Calculations on ordered HfS₁.₇₅Se₀.₂₅ in R3m with PBE yield a shear modulus (Hill average) of 28.65 GPa, a Young's modulus (Hill average) of 69.99 GPa, an elastic constant C11 of 82.43 GPa, an elastic constant C12 of 22.37 GPa and an elastic constant C13 of 18.88 GPa. With PET-OMat-S (machine-learned potential), we obtain for Zr₂VCN₂ in Immm a shear modulus (Hill average) of 144.4 GPa and a Young's modulus (Hill average) of 357.4 GPa.